Computed values

With optB88-vdW//rev-vdW-DF2, we obtain for the reaction CCCC* → 2 C2* on Si-terminated MnP-type RhSi(011) (axes b < a < c) (remark: the same calculation in rev-vdW-DF2 missed its lab check) an ETS − EIS, with the adsorbed reactant as initial state of 2.27 eV.